Computed values

compound & system & method & remark & result \\
\hline
a-Ta$_{2}$O$_{5}$ slab with 4.7 surface OH per nm² & inhibitor layer of bis(dimethylamino)dimethylsilane (bound by SiMe2(NMe2)2 + H* → SiC4H12N* + C2H7N), 1.27 nm² supercell & r2SCAN+rVV10 & this method missed its lab check on layers' densities and losses; one patch of a glass that a learned potential made; the slab has a lower form & differential reaction energy per molecule between coverages of 0 and 0.8 nm⁻² -1.68 eV; differential reaction energy per molecule between coverages of 0.8 and 1.6 nm⁻² -1.56 eV; differential reaction energy per molecule between coverages of 1.6 and 2.4 nm⁻² -0.95 eV; differential reaction energy per molecule between coverages of 2.4 and 3.1 nm⁻² -0.80 eV; differential reaction energy per molecule between coverages of 3.1 and 3.9 nm⁻² 0.53 eV \\
Ru(0001) (clean surface) & inhibitor layer of (dimethylamino)trimethylsilane (bound by SiMe3(NMe2) → SiC5H14N* + ½ H2), 1.57 nm² supercell & optB88-vdW//r2SCAN+rVV10 & r2SCAN+rVV10 missed its lab check on layers' densities and losses & differential reaction energy per molecule between coverages of 0 and 0.6 nm⁻² -1.29 eV; differential reaction energy per molecule between coverages of 0.6 and 1.3 nm⁻² -1.07 eV; differential reaction energy per molecule between coverages of 1.3 and 1.9 nm⁻² -1.02 eV; differential reaction energy per molecule between coverages of 1.9 and 2.5 nm⁻² 0.00 eV \\
a-SiO$_{2}$ slab with 4.1 surface OH per nm² & inhibitor layer of CF3COOH (bound by CF3COOH + OH* → C2O2F3* + H2O), 1.45 nm² supercell & r2SCAN+rVV10 & this method missed its lab check on layers' densities and losses; one patch of a glass that a learned potential made; the slab has a lower form & differential reaction energy per molecule between coverages of 0 and 0.7 nm⁻² -0.07 eV; differential reaction energy per molecule between coverages of 0.7 and 1.4 nm⁻² 0.23 eV; differential reaction energy per molecule between coverages of 1.4 and 2.1 nm⁻² 0.10 eV; differential reaction energy per molecule between coverages of 2.1 and 2.8 nm⁻² 0.03 eV; differential reaction energy per molecule between coverages of 2.8 and 3.4 nm⁻² 0.25 eV; differential reaction energy per molecule between coverages of 3.4 and 4.1 nm⁻² 0.79 eV \\
a-TiO$_{2}$ slab with 4.1 surface OH per nm² & inhibitor layer of trimethoxy(propyl)silane (bound by Si(nPr)(OMe)3 + H* → SiC5H13O2* + CH4O), 1.46 nm² supercell & rev-vdW-DF2//r2SCAN+rVV10 & r2SCAN+rVV10 missed its lab check on layers' densities and losses; one patch of a glass that a learned potential made; sensitive to the site & differential reaction energy per molecule between coverages of 0 and 0.7 nm⁻² -1.06 eV; differential reaction energy per molecule between coverages of 0.7 and 1.4 nm⁻² -0.78 eV; differential reaction energy per molecule between coverages of 1.4 and 2 nm⁻² -0.53 eV; differential reaction energy per molecule between coverages of 2 and 2.7 nm⁻² -0.19 eV \\